Calculated properties

1. Rh3AuB (space group R-3m): DFT (r2SCAN) density of states at the Fermi level 0.81 per eV per atom
2. MgAg₃Au₂ (space group R32): DFT (r2SCAN) ρλ along the worst axis 11.5 ×10⁻¹⁶ Ω m²
3. ScMg₂Sb (space group P4/mmm): DFT (r2SCAN) Mg–Mg nearest-neighbor distance 3.09 angstrom, distance between the nearest scandium and antimony atoms 3.09 angstrom
4. Y₃MgRu₂ (space group P4/mmm): DFT (r2SCAN) density of states at the Fermi level 0.59 per eV per atom